DFT results

Q: What does r2SCAN give for L12 Co₃Pt?
A: The bulk modulus is 208 GPa.

Q: What does HSE06 give for scheelite strontium tungstate?
A: The ΔH_f is -2.7 eV per atom.
In experiments on it, the formation enthalpy is -1639.7 kJ/mol, or -2.8324 eV/atom (tetragonal, 298 K).

Q: What does the RPA on the spins' coupling (on r²SCAN+U's orbitals) give for CoAs₂O₆ in P3̄1m, #162?
A: The RPA energy gain of ferromagnetic over antiparallel alignment is -5 meV per magnetic atom.

Q: What does r²SCAN+DMFT on the frontier bands at 600 K give for MgVO₃ in Cmcm, #63?
A: The instantaneous m_loc along one axis (DMFT, frontier bands) is 1 μB.

Task: estimate the r²SCAN+rVV10 result for CuIn₃P₂S₂ in P4̄m2, #115.
Answer: shear modulus G 29 GPa and Young's modulus (Y) 77 GPa

Q: What does HSE06 give for Ba₃Fe₂O₆ in P2₁/c, #14?
A: The total magnetic moment per atom is 0.0 μB/atom.

Q: What does r2SCAN give for the (10-10) surface of ZrNbGa in P63/mmc?
A: The surface energy γ is 2.1 J/m².

Task: estimate the r2SCAN result for a (4 0 3̄) slab of Fe₈Co₂Cu in C2/m, #12.
Answer: surface energy γ 2.5 J/m²

Q: What does PBEsol+DMFT at 600 K with a fixed double counting, paramagnetic give for Fe3Ir5 in Cmmm?
A: The DMFT-calculated electronic gap of the paramagnet is 0.0 eV, the largest equal-time local moment along one axis in DMFT is 2.49 μB and the DMFT persistent local moment is 2.01 μB.

Task: estimate the r2SCAN result for Ti₃VSe₆ in R3̄, #148 (remark: the magnetic order is undecided).
Answer: total magnetic moment per atom 0.1 μB/atom

Q: What does r2SCAN give for a (112̄2) slab of Hf₅AgSn₃ in P6₃/mcm, #193?
A: The surface energy γ is 1.5 J/m².

Task: estimate the AFQMC on cohesion (against r²SCAN) result for Ag₂ZrTeO₆ in R3, #146.
Answer: AFQMC correction to the cohesive energy 0.01 eV per atom